Substitutional F on the O site in orthorhombic Y2WO6 (space group P2_12_12_1, #19) (site at 0.08 0.84 0.03, multiplicity 4, Wyckoff letter a) was studied in r2SCAN with HSE06 band edges, where its FWHM at 300 K of the luminescence from hole capture by a centre of charge 0 equals 0.69 eV.
Ga on Ge's site in BaAl2Ge2O8 (space group C2/c) (site 8f at 0.14 0.07 0.89) was studied in r2SCAN with HSE06 band edges, where its luminescence band width at 300 K for capture of an electron by the defect with charge 0 equals 0.80 eV.